Calculated properties

Hf2TiNi2 [Immm] by PBEsol -> lowest optical phonon at the zone centre (negative if imaginary) 59.89 cm⁻¹
Zn2Hg2S3Te [P3m1, No. 156] by PBEsol -> lowest optical phonon at the zone centre (negative if imaginary) 13.84 cm⁻¹
Ag4Au [I4/mmm, No. 139] by EAM (force field) -> lowest optical phonon at the zone centre (negative if imaginary) 56.04 cm⁻¹
Cd2Zn3SSe4 [C2] by PET-OMAD-S (machine-learned potential) -> lowest optical phonon at the zone centre (negative if imaginary) 56.98 cm⁻¹
NiIrScMg [F-43m, No. 216] by PET-OMat-S (machine-learned potential) -> lowest optical phonon at the zone centre (negative if imaginary) 136.8 cm⁻¹
KBaHgSb [F-43m] by PET-OMat-S (machine-learned potential) -> lowest optical phonon at the zone centre (negative if imaginary) 41.23 cm⁻¹
Ti3Pd4In2 [P-3m1] by PBEsol -> lowest optical phonon at the zone centre (negative if imaginary) 61.94 cm⁻¹
MoNi2 [P6/mmm] by EAM (force field) -> lowest optical phonon at the zone centre (negative if imaginary) -28.12 cm⁻¹